Q: What does r²SCAN give for BiSbOSe2 (space group Cmc21, no. 36)?
A: The V/N is 24.1 Å^3/atom.

Task: estimate the AM05 result for Hf3TiCr2Si4 (space group Amm2) (+2% uniaxial strain along [100]).
Answer: density of states N(E) averaged over approximately EF ± 0.2 eV 0.559 states/eV per atom

Task: estimate the r²SCAN result for ZnMn2W (space group P4/mmm, no. 123).
Answer: density of states N(E) averaged over approximately EF ± 0.2 eV 0.647 states/eV per atom, ⟨vF⟩ 3.349 10⁵ m/s, near-EF spin polarization 27.99 % and maximum local spin moment 3.335 Bohr magnetons

Task: estimate the r2SCANh+SOC result for Al2Ga2Sc3N7 (space group R3m, no. 160) (lattice parameters set to Sc3In2Al2N7 values).
Answer: calculated energy gap 1.83 eV

Task: estimate the LDA result for CoCaSb2 (space group P4/nmm, no. 129) (under an applied pressure of 2 GPa).
Answer: magnetization M 0.13 μ_B/atom

Q: What does rVV10 give for MoCrS4Cl (space group P4/nmm, no. 129) (remark: without LO-TO splitting)?
A: The ω_max(Γ) is 472 cm⁻¹.

Task: estimate the PBEsol result for RhSrBa2Se6 (space group Fm-3m, no. 225).
Answer: density of states N(E) averaged over approximately EF ± 0.2 eV 1.234 states/eV per atom, near-EF spin polarization -15.11 % and maximum local spin moment 0.285 Bohr magnetons

Q: What does LDA give for InFe2Ti (space group P4/mmm, no. 123)?
A: The density of states N(E) averaged over approximately EF ± 0.2 eV is 1.004 states/eV per atom, the ⟨vF⟩ is 1.693 10⁵ m/s, the near-EF spin polarization is -73.43 %, the maximum local spin moment is 0.636 Bohr magnetons, the spin-orbit-induced magnetic anisotropy energy (positive for an easy axis) is -0.012 meV atom⁻¹ and the magnetocrystalline anisotropy energy density (positive for an easy axis) is -0.142 MJ/m³.

Task: estimate the SevenNet-l3i5+D3(BJ) (machine-learned potential) result for ZrAl2BaO6 (space group R-3, no. 148).
Answer: V/N 14.7 Å^3/atom

Q: What does RPA@r2SCAN give for CdZn5 (space group P-62m) (remark: doubtful: it includes the strain energy of another functional's geometry)?
A: The ΔHf is 0.04 eV/atom.

Task: estimate the OFR2 result for CaSe2 (space group Pna21, no. 33).
Answer: V/N 25.3 Å^3/atom

Task: estimate the r²SCAN result for ordered PbS0.25Se0.5Te0.25 (space group Imma, no. 74) (46% unlike-species pairs, Imma ordering).
Answer: ΔHf -0.61 eV/atom

Q: What does SevenNet-l3i5 (machine-learned potential) give for Ga2MgSrBaSb4 (space group Cm, no. 8) (remark: doubtful: it relaxed to a cell whose proportions differ from the given one's by over 8%)?
A: The ΔHf is -0.58 eV/atom.

Q: What does HSE06 give for Ga4BP5 (space group R3m, no. 160) (under an applied pressure of 3 GPa)?
A: The calculated lowest direct bandgap is 1.479 eV and the hole conductivity effective mass (directional harmonic mean) is 0.242 mₑ.

Task: estimate the PBEsol result for SnMn3 (space group Pm-3m, no. 221) (remark: not the ground state).
Answer: ΔHf 0.18 eV/atom

Q: What does r²SCAN give for WHfSiGe (space group P21/m, no. 11)?
A: The density of states N(E) averaged over approximately EF ± 0.2 eV is 0.386 states/eV per atom.